crystal	symmetry	system	functional	remark	result
BP	#216	extrinsic Frank partial, Burgers vector 1/3⟨111⟩, line along ⟨110⟩, fault plane (111), core structure: 5/7 ring, with every atom fourfold, dipole array with cores 16 Å apart	dielectric-dependent r2SCAN hybrid on r2SCAN geometries	not checked against measurements; the cell has little or no gap, so it may not be converged; an electronic state is unsure	average line energy of the B- and P-terminated dislocation cores, sum of core, elastic strain and fault terms 2.324 eV/Å
Au	#225	1/2⟨110⟩ pure edge dislocation, b = 1/2⟨110⟩, line direction ⟨112⟩, slip plane (111), periodic dislocation dipole, core separation 26 Å	DFT-PBEsol	not checked against measurements	E_core + E_el per unit length of dislocation 0.381 eV/Å; excess volume per unit length of dislocation line 3.3 Å³/Å
InAs	F-43m	perfect 60° dislocation, Burgers vector 1/2⟨110⟩, line along ⟨110⟩, glide plane (111), core structure: glide set, with a 5/7 ring and a single period, dipole array with cores 21 Å apart	HSE06 on r2SCAN geometries	not checked against measurements; the cell has little or no gap, so it may not be converged	E/L (core + elastic), As/In core average 0.747 eV/Å
GaP	#216	Frank partial at the edge of a vacancy-type faulted loop, 1/3⟨111⟩ partial dislocation, line along ⟨110⟩, fault in the (111) plane, core configuration of lowest energy found, periodic dipoles with 17 Å between cores	HSE06 on r2SCAN geometries	not checked against measurements; a split core, whose energy depends on the cell	average line energy of the Ga- and P-terminated dislocation cores, sum of core, elastic strain and fault terms 1.023 eV/Å
GaN	#186	threading mixed dislocation (TMD), slip vector 1/3⟨11-23⟩, slip plane (1-100), line sense [0001], minimum-energy core found, supercell with a ±b pair spaced 17 Å apart	HSE06 on r2SCAN geometries	not checked against measurements; a split core, whose energy depends on the cell; the lowest core is split in two, so its energy depends on the cell	E_core + E_el per unit length of dislocation 3.813 eV/Å
SiC	#216	perfect a/2⟨110⟩ edge dislocation with a ⟨110⟩ line on {001}, Burgers vector 1/2⟨110⟩, line along ⟨110⟩, glide plane (001), core structure: 5/7 ring, dipole array with cores 15 Å apart	DFT (r2SCAN)	not checked against measurements; the crystal between the cell's cores is strongly sheared	E/L (core + elastic), C/Si core average 2.503 eV/Å; pre-logarithmic factor of the dislocation elastic energy 1.234 eV/Å; volume change per unit dislocation length, C/Si core average 2.9 Å³/Å
AlP	#216	non-dissociated screw dislocation, Burgers vector 1/2⟨110⟩, line along ⟨110⟩, core structure: glide set, reconstructed with a double period, dipole array with cores 19 Å apart	dielectric-dependent r2SCAN hybrid on r2SCAN geometries	not checked against measurements	E_core + E_el per unit length of dislocation 0.947 eV/Å
Co	P63/mmc	basal ⟨a⟩ edge dislocation, Burgers vector 1/3⟨11-20⟩, line along ⟨1-100⟩, glide plane (0001), dipole array with cores 22 Å apart	RPBE	not checked against measurements	E_core + E_el per unit length of dislocation 0.828 eV/Å; pre-logarithmic factor of the dislocation elastic energy 0.425 eV/Å; excess volume per unit length of dislocation line 2.5 Å³/Å
AlN	#186	pure edge threading dislocation with b = 1/3⟨11-20⟩, Burgers vector 1/3⟨11-20⟩, line along [0001], glide plane (1-100), core structure: 5/7 ring, dipole array with cores 18 Å apart	HSE06 on r2SCAN geometries	not checked against measurements	E_core + E_el per unit length of dislocation 2.931 eV/Å
InN	#186	90° Shockley partial on (0001), Burgers vector 1/3⟨1-100⟩, line along ⟨11-20⟩, glide plane (0001), core structure: glide set, with the double-period reconstruction, dipole array with cores 17 Å apart	DFT (r2SCAN)	not checked against measurements; the cell has little or no gap, so it may not be converged	average line energy of the In- and N-terminated dislocation cores, sum of core, elastic strain and fault terms 0.888 eV/Å
ZnTe	F-43m	90° Shockley partial, Burgers vector 1/6⟨112⟩, line along ⟨110⟩, glide plane (111), core structure: glide set, unreconstructed, dipole array with cores 20 Å apart	dielectric-dependent r2SCAN hybrid on r2SCAN geometries	not checked against measurements	average line energy of the Te- and Zn-terminated dislocation cores, sum of core, elastic strain and fault terms 0.456 eV/Å
BN	#216	Shockley partial of 30° character, Burgers vector 1/6⟨112⟩, line along ⟨110⟩, glide plane (111), core structure: shuffle set, without the glide set's core column, dipole array with cores 12 Å apart	dielectric-dependent r2SCAN hybrid on r2SCAN geometries	not checked against measurements	average line energy of the B- and N-terminated dislocation cores, sum of core, elastic strain and fault terms 2.571 eV/Å
C	Fd-3m	Lomer edge dislocation, Burgers vector 1/2⟨110⟩, line along ⟨110⟩, glide plane (001), core structure: 5/7 ring, dipole array with cores 12 Å apart	HSE06 on r2SCAN geometries	not checked against measurements; the crystal between the cell's cores is strongly sheared	E_core + E_el per unit length of dislocation 3.447 eV/Å
InP	#216	Shockley partial of 30° character, Burgers vector 1/6⟨112⟩, line along ⟨110⟩, glide plane (111), core structure: glide set, unreconstructed, dipole array with cores 20 Å apart	dielectric-dependent r2SCAN hybrid on r2SCAN geometries	not checked against measurements; the cell has little or no gap, so it may not be converged	average line energy of the In- and P-terminated dislocation cores, sum of core, elastic strain and fault terms 0.430 eV/Å
ZnSe	F-43m	90° Shockley partial, Burgers vector 1/6⟨112⟩, line along ⟨110⟩, glide plane (111), core structure: glide set, unreconstructed, dipole array with cores 19 Å apart	HSE06 on r2SCAN geometries	not checked against measurements	average line energy of the Se- and Zn-terminated dislocation cores, sum of core, elastic strain and fault terms 0.515 eV/Å
ZnS	#216	Shockley partial of 90° character, Burgers vector 1/6⟨112⟩, line along ⟨110⟩, glide plane (111), core structure: glide set, unreconstructed, dipole array with cores 18 Å apart	HSE06 on r2SCAN geometries	not checked against measurements	average line energy of the S- and Zn-terminated dislocation cores, sum of core, elastic strain and fault terms 0.597 eV/Å
Ti	#194	prismatic edge ⟨a⟩ dislocation, slip vector 1/3⟨11-20⟩, slip plane (1-100), line sense [0001], supercell with a ±b pair spaced 23 Å apart	RPBE on PBEsol geometries	not checked against measurements	E_core + E_el per unit length of dislocation 0.689 eV/Å
AlAs	F-43m	Frank partial of vacancy type, Burgers vector 1/3⟨111⟩, line along ⟨110⟩, fault plane (111), lowest core structure found, dipole array with cores 17 Å apart	HSE06 on r2SCAN geometries	not checked against measurements; a split core, whose energy depends on the cell	average line energy of the Al- and As-terminated dislocation cores, sum of core, elastic strain and fault terms 1.036 eV/Å
GaSb	#216	perfect dislocation of 60° character, Burgers vector 1/2⟨110⟩, line along ⟨110⟩, glide plane (111), core structure: glide set, with a 5/7 ring and a single period, dipole array with cores 21 Å apart	dielectric-dependent r2SCAN hybrid on r2SCAN geometries	not checked against measurements	E/L (core + elastic), Ga/Sb core average 0.786 eV/Å
Si	#227	extrinsic Frank partial, Burgers vector 1/3⟨111⟩, line along ⟨110⟩, fault plane (111), core structure: 5/7 ring, with every atom fourfold, dipole array with cores 19 Å apart	HSE06 on r2SCAN geometries	not checked against measurements	E_core + E_el + E_SF per unit length of dislocation 1.091 eV/Å
Ag	#225	1/2⟨110⟩ pure edge dislocation, b = 1/2⟨110⟩, line direction ⟨112⟩, slip plane (111), periodic dislocation dipole, core separation 25 Å	r2SCAN on PBEsol geometries	not checked against measurements	E_core + E_el per unit length of dislocation 0.405 eV/Å
Al	#225	60° dislocations with b = 1/2⟨110⟩, b = 1/2⟨110⟩, line direction ⟨110⟩, slip plane (111), periodic dislocation dipole, core separation 24 Å	r2SCAN on PBEsol geometries	not checked against measurements	E_core + E_el per unit length of dislocation 0.474 eV/Å
GaAs	#216	Shockley partial of 90° character, Burgers vector 1/6⟨112⟩, line along ⟨110⟩, glide plane (111), core structure: glide set, with the single-period reconstruction, dipole array with cores 20 Å apart	HSE06 on r2SCAN geometries	not checked against measurements; the cell has little or no gap, so it may not be converged	average line energy of the As- and Ga-terminated dislocation cores, sum of core, elastic strain and fault terms 0.619 eV/Å
Ni	Fm-3m	1/2⟨110⟩ edge dislocation, Burgers vector 1/2⟨110⟩, line along ⟨112⟩, glide plane (111), dipole array with cores 22 Å apart	r2SCAN on RPBE geometries	not checked against measurements	E_core + E_el per unit length of dislocation 0.961 eV/Å